{"formula": "coherently strained Ir film on bare ZrN(100)", "xc": "DFT-PBEsol", "remark": "the same calculation in r2SCAN+rVV10 missed its lab check on wetting; a stack has a lower form in a 2×2 cell", "layer 2 addition energy per atom, relative to the equilibrium bulk metal [eV]": 0.51, "layer 3 addition energy per atom, relative to the equilibrium bulk metal [eV]": -0.10}
{"formula": "gaseous MnF2", "case": "name: manganese difluoride", "xc": "ωB97M-V//ωB97X-D3(BJ)", "Mn-centred 4s character of the orbital holding the additional electron in the structurally relaxed anion [%]": 68, "Mn-centred 3d character of the orbital holding the additional electron in the structurally relaxed anion [%]": 25, "proportion of the added electron's orbital lying outside the occupied shells of the free atoms at the optimized anion geometry [%]": 7, "rms radius of the anion orbital holding the extra electron after geometry relaxation [Å]": 2.2}
{"formula": "gas-phase dissociative ionization e⁻ + ZnEtPh → ZnEt⁺ + Ph + 2 e⁻", "xc": "ωB97M-V//ωB97X-D3(BJ)", "remark": "not checked against measurements", "minimum energy thermochemically required for the reaction at 0 K [eV]": 10.48}
{"formula": "gas-phase dissociation SiCl(OEt) → SiCl + OEt", "xc": "ωB97M-V//ωB97X-D3(BJ)", "remark": "not checked against measurements; a structure keeps a stray imaginary mode", "bond dissociation energy D_0 [eV]": 4.82}